Calculated properties

[MACE-MPA-0 (machine-learned potential)] TaNbRe2 (space group C2/m): E_f = -0.18 eV atom⁻¹
[r2SCAN] BaSrHfSnO6 (space group #216), (1,1) superlattice (remark: doubtful): m_h* (harmonic average over directions) = 1.199 m0
[EAM (force field)] FeCoPtNi (space group #160): G_VRH = 49.72 GPa, E_Hill = 136.2 GPa, elastic constant C11 = 272.3 GPa, elastic constant C12 = 143.1 GPa, elastic constant C13 = 113.6 GPa, elastic constant C33 = 278.1 GPa
[PBEsol] Co2Pt2CuNi (space group Pmm2), 1 + 1 superlattice (remark: doubtful: the average over energy may be far from the value at the Fermi level itself, and can even change the other way): near-Fermi-level density of states (DOS, window half-width ≈ 0.4 eV) = 1.056 states/eV per atom
[LDA] ordered GaSe0.5S0.5, two-dimensional crystal, two monolayers in the same orientation, sulfur above selenium (remark: doubtful): EA = 4.14 eV
[SevenNet-l3i5 (machine-learned potential)] Nb6InPt (space group P-4m2), 2 + 2 superlattice: bulk modulus B_0 = 175 GPa
[optB88-vdW] ZrSSe, two-dimensional crystal, bilayer, 180° twist, S on top of Se (remark: doubtful): ionization energy = 6.05 eV
[PBEsol] AlFe2 (space group Fd-3m): magnetization M = 1.01 μB per atom
[LDA] Bi2Te3, sheet, two layers, turned 180°, Te over Te: computed lowest direct bandgap = 0.868 eV
[PBEsol] ordered Hf0.5Ti0.5VCN (space group #123), (2,2) superlattice: E_f = -1.05 eV atom⁻¹
[LDA] InGaSeTe, sheet, two layers, turned 180°, Se over Te (remark: doubtful: the gap is so narrow that the bands may be crossed or inverted): computed band gap = 0.08 eV
[PBEsol] Fe2PtNi (space group P4/mmm): magnetization M = 1.64 μB per atom
[PBE] Ti4Al2BiSb (space group #25), (2,2) superlattice: Sb–neighbour distance averaged over the 12 closest atoms = 2.947 Å
[rev-vdW-DF2] GeBrI, sheet, two layers, parallel, I over Ge: cell parameter a = 4.130 Å, mean nearest-neighbour (NN) spacing = 2.899 Å, thickness between the outermost atoms = 10.05 Å, centre-to-centre interlayer spacing = 6.670 Å
[LDA] InSe, two-dimensional crystal, bilayer, one layer rotated by 180°, Se at the hollow site: interlayer binding energy of the bilayer = 0.173 J/m²
[PBE+D3(BJ)] InBiPBr, sheet, two layers, turned 180°, Bi over In: interlayer binding energy of the bilayer = 0.456 J/m²